* Pb2SeS3 (Cmmm): HSE06 hybrid DFT average volume per atom 25 Å3/atom
* RuPd4CoSi3 (Amm2): N12 average volume per atom 13 Å3/atom